Simulation summary

gaseous CrCp(CO)(NO)⁺, doublet, cation of: carbonyl(cyclopentadienyl)(nitrosyl)chromium | r2SCAN-D4//ωB97X-D3(BJ) (remark: a ground state's spin is unsure) | electronic energy of the sextet relative to the doublet: 0.82 eV